DFT results

DFT-r2SCAN gives V_P in InP (in its lowest form at each charge) a V_rel (q = -1, E_F = VBM) of -25.1 Å³, a V_rel (q = -1, E_F = CBM) of -38.8 Å³, a minimum dE_f/dε over defect orientations for biaxial tensile strain in the (001) plane, q = -1, E_F at the VBM of 20 meV/%, a (dE_f/dε_∥)_max over orientations, (001) biaxial strain, tension positive, q = -1, E_F = E_VBM of 252 meV/%, a rate of change of the formation energy with uniaxial-stress tensile strain along [110], q = -1, Fermi energy at the valence band edge, lowest value over orientations of 10 meV/% and a max ∂E_form/∂ε for [110] uniaxial stress, tension positive, maximum taken over orientations, charge state q = -1, ε_F = VBM of 125 meV/%.